Computed values

At the r²SCAN level, TiSiC2 (#156) (+2% (0001) biaxial strain, out-of-plane dimension fixed) (remark: without LO-TO splitting) shows a top zone-centre optical mode of 814 1/cm. At the r2SCAN+D3(BJ) level, NbMoS3Se (#156) (under 1.5 GPa pressure) shows a cell volume per atom of 18.7 Å^3/atom. At the optB88-vdW level, Hf2SSe3 (P3m1) (-1% biaxial strain in the (0001) plane) shows a cell volume per atom of 24.4 Å^3/atom. According to HSE, a sheet of BiI3 has an ionisation energy of 7.21 eV. At the GGA-PBEsol level, TbAg2Ga (Fm-3m) shows a N(E) within ~0.2 eV of E_F of 1.983 states/eV per atom, an average Fermi velocity of 1.334 10⁵ m/s, a spin polarization ratio near the Fermi energy of -82.45 % and a largest single-site spin moment (m_max) of 5.758 Bohr magnetons. According to GGA-PBEsol, 10H-ZnS (#186) (-3% strain applied along the [1-100] axis) has an average lateral strain of 0.944 %. According to SevenNet-l3i5 (machine-learned potential), Al3Ta3N8 (#6) has a shear modulus (VRH average) of 41.53 GPa, a Young's modulus (Voigt–Reuss–Hill average) of 110.3 GPa, a VRH Poisson's ratio of 0.328, an aggregate compressional wave velocity V_P of 5.029 km/s, a shear sound speed (polycrystalline) of 2.543 km/s and a Θ_D (elastic) of 355.7 K. At the GFN1-xTB (tight binding) level, Ti2CN (Pmmn) (+0.8% uniaxial strain along [100]) shows a cell volume per atom of 9.6 Å^3/atom. According to SevenNet-l3i5 (machine-learned potential), Pb3Si5 (C222) has a lowest zone-center optical phonon frequency (negative if imaginary) of -69.74 1/cm. According to GGA-PBE, zinc-blende GaN (F-43m) has an E − E_WZ of 5.24 meV per atom. At the r²SCAN level, AgNi2Sn (#25) shows a N(E) within ~0.2 eV of E_F of 0.570 states/eV per atom. At the vdW-DF-C09 level, YH2F (P4/mmm) (at 6 GPa) shows a cell volume per atom of 17.4 Å^3/atom.